Calculated properties

According to HSE06 hybrid DFT, a technetium substitutional on hafnium in baddeleyite-type HfO<sub>2</sub> (charge +1, spin 1, about C1 symmetry, nucleus: O with 1 Tc at 1.97 Å and 2 Hf at 2.11 to 2.15 Å, 1.97 Å from the atom with the most spin) has a smallest-magnitude principal value of the ¹⁷O hyperfine tensor of 0.07 MHz, a ¹⁷O A-tensor eigenvalue of intermediate magnitude of 8.70 MHz, a ¹⁷O principal hyperfine coupling constant (largest in magnitude) of -15.4 MHz and a core-polarization contribution to the ¹⁷O isotropic hyperfine coupling constant of 6.42 MHz.
According to HSE06 hybrid DFT, a pair made of interstitial oxygen and gallium at the aluminum position (O_i–Ga_Al) in sapphire (aluminum(III) oxide) (charge +1, spin 1/2, about C1 symmetry, nucleus: O with 4 Al at 1.85 to 2.05 Å, 2.26 Å from the atom with the most spin) has a smallest-magnitude principal value of the ¹⁷O hyperfine tensor of -6.53 MHz, a ¹⁷O A-tensor eigenvalue of intermediate magnitude of -6.75 MHz, a ¹⁷O principal hyperfine coupling constant (largest in magnitude) of -66.1 MHz and a core-polarization contribution to the ¹⁷O isotropic hyperfine coupling constant of 16.3 MHz.
At the HSE06 hybrid DFT level, ruthenium at the zirconium position (Ru_Zr) in monoclinic zirconium(IV) oxide (charge -3, spin 1/2, about C1 symmetry, nucleus: O with 2 Zr at 1.92 to 2.00 Å, 2.89 Å from the atom with the most spin) (remark: this charge is never the stable one) shows a smallest-magnitude principal value of the ¹⁷O hyperfine tensor of -1.27 MHz, a ¹⁷O A-tensor eigenvalue of intermediate magnitude of -1.43 MHz, a ¹⁷O principal hyperfine coupling constant (largest in magnitude) of -3.25 MHz and a core-polarization contribution to the ¹⁷O isotropic hyperfine coupling constant of 0.17 MHz.